Computed values

Ag1 Cs1 Hg1 Se2 (No. 67)
functional: HSE06
calculated band gap Eg: 1.91 eV

Ag6AuBi (P-6m2)
functional: r2SCAN
stiffness coefficient c11: 120 GPa
stiffness coefficient c12: 81.4 GPa
stiffness coefficient c13: 73.1 GPa
stiffness coefficient c33: 143 GPa
stiffness coefficient c44: 21.6 GPa

Cu1 Sc2 Zn1 (No. 225)
functional: r2SCAN
stiffness coefficient c11: 129 GPa
stiffness coefficient c12: 68.8 GPa
stiffness coefficient c44: 63.0 GPa

Ce1 Cs1 Li1 Te3 (No. 11)
functional: HSE06
calculated band gap Eg: 1.30 eV

La2 N6 Sr3 U1 (No. 12)
functional: r2SCAN
atomic volume: 17.7 A^3/atom

Ir1 O6 Sc1 Sr1 (No. 149)
functional: r2SCAN
absorptive part of the interband relative permittivity at 3 eV: 3.2
absorptive part of the interband relative permittivity at 5 eV: 0.21

Ir2 Mg1 Ni1 (No. 12)
functional: r2SCAN
Ni atomic magnetic moment μ(Ni): 0.73 Bohr magnetons
Ir atomic magnetic moment μ(Ir): 0.20 Bohr magnetons

MgAuIn (P-62m)
functional: r2SCAN
modulus of the indium nuclear quadrupole coupling e²Qq/h: 101 MHz
highest pure quadrupole resonance frequency of indium: 16.4 MHz